- AlW3Mo4 in P2, no. 3, shear strain of +1.2% between the [010] and [100] directions: EAM (force field) ΔE vs. the undeformed cell 0.732 meV/atom, shear component of the stress tensor 1.218 GPa